Computed values

[DFT-LDA] PtAu4Ag(1 1 0) surface (Cmc21), 8.4 Å thin film: calculated bandgap energy = 0.00 eV
[r2SCAN+rVV10] W3Cr (Fm-3m), (110) surface, 6.5 Å film: calculated bandgap energy = 0.00 eV